First-principles data

## gallium mononitride, Ge–N complex (Ge_Ga–N_i), total magnetic moment 1 μB for q = +1 and 0 μB for q = 0
HISS results
remark: such values missed their lab check
emission FWHM at 0 K for electron capture in charge state +1: 0.43 eV
emission FWHM at 0 K for hole capture in charge state 0: 0.49 eV

## monoclinic hafnium(IV) oxide, Fe interstitial (Fe_i), total magnetic moment 4 μB for q = +2 and 3 μB for q = +1
DFT-HSE06 results
remark: such values missed their lab check
emission FWHM at 0 K for electron capture in charge state +2: 0.50 eV

## bixbyite diindium trioxide [Ia-3], N interstitial (N_i), total spin moment of 1 μB in the +4 charge state and 0 μB in the +3 charge state, with a metastable structure in the +3 charge state
DD-r2SCAN results
remark: the same atoms are lower as another defect; such values missed their lab check
emission FWHM at 0 K for electron capture in charge state +4: 0.58 eV

## cubic Y2O3 [Ia-3], Sb on Y's site, on the Y site with 6 O neighbours at a mean 2.28 Å, net spin 0 μB at charge -2 and 1 μB at charge -3
DD-r2SCAN results
remark: a lower electronic state was found; it has rearranged away from the named sites; one charge is never the lowest (negative U); one vibration describes it poorly; the host also self-traps holes; such values missed their lab check
emission FWHM at 0 K for hole capture in charge state -3: 0.44 eV

## β-Ga2O3 [C2/m], vacancy of Ga next to interstitial H, on the Ga site with 4 O neighbours at a mean 1.84 Å, net spin 2 μB at charge 0 and 1 μB at charge -1, in a metastable form at charge 0
DD-r2SCAN results
remark: one charge is never the lowest (negative U); the spin is unsure; such values missed their lab check
emission FWHM at 0 K for electron capture in charge state 0: 0.66 eV

## 4H-carborundum, Be–Cl complex (BeSi–ClC), hk pair with h on the C sublattice and k on the Si sublattice, net magnetic moment 1 μB when the charge is 0 and 0 μB when it is -1
HISS results
remark: depends on the cell's size; such values missed their lab check
emission FWHM at 0 K for hole capture in charge state -1: 0.53 eV

## diamond (carbon), C–H complex (C_i–H_i), total magnetic moment 1 μB for q = 0 and 0 μB for q = -1
DFT-r2SCAN results
remark: such values missed their lab check
emission FWHM at 0 K for electron capture in charge state 0: 0.17 eV
emission FWHM at 0 K for hole capture in charge state -1: 0.18 eV

## elemental silicon, Sn–Cu complex (Sn_Si–Cu_i), total magnetic moment 0 μB for q = +1 and 1 μB for q = 0
HISS results
remark: depends on the cell's size; such values missed their lab check
emission FWHM at 0 K for electron capture in charge state +1: 0.04 eV
emission FWHM at 0 K for hole capture in charge state 0: 0.04 eV

## monoclinic ZrO2 [P21/c], As on O's site, on the O site with 3 Zr neighbours at a mean 2.09 Å, net spin 0 μB at charge +1 and 1 μB at charge 0, in a metastable form at charge +1
DFT-HSE06 results
remark: it has rearranged away from the named sites; one charge is never the lowest (negative U); the host also self-traps holes; such values missed their lab check
emission FWHM at 0 K for hole capture in charge state 0: 0.47 eV

## magnesium monoxide, Cu dopant on a Mg site (CuMg), total magnetic moment 2 μB for q = +1 and 1 μB for q = 0
DD-r2SCAN results
remark: such values missed their lab check
emission FWHM at 0 K for electron capture in charge state +1: 0.78 eV
emission FWHM at 0 K for hole capture in charge state 0: 0.69 eV

## α-Al2O3 [R-3c], Y on Al's site next to a vacancy of O, net spin 1 μB at charge -1 and 0 μB at charge -2
DFT-r2SCAN results
remark: the spin is unsure; a lower electronic state was found; such values missed their lab check
emission FWHM at 0 K for hole capture in charge state -2: 0.68 eV